formula  symmetry  method  remark  ω_max(Γ) [1/cm]
Co₂Ag₂Cu₃  R3m, No. 160  PET-OMat-S (machine-learned potential)  without LO-TO splitting  256